First-principles data

Al3LaZn2 [C2/m, monoclinic] by r2SCAN → ρλ along the worst axis 43.0 ×10⁻¹⁶ Ω m²
C3CrY3 [Cmcm, orthorhombic] by r2SCAN → ρλ along the worst axis 59.9 ×10⁻¹⁶ Ω m², spin polarisation of the current 18 %
Al4FeRh3 [P4/mmm, tetragonal] by r2SCAN → ρλ along the worst axis 26.7 ×10⁻¹⁶ Ω m², spin polarisation of the current 13 %
Ag6Ga3Zn2 [R-3m, rhombohedral] by r2SCAN → ρλ along the worst axis 12.1 ×10⁻¹⁶ Ω m²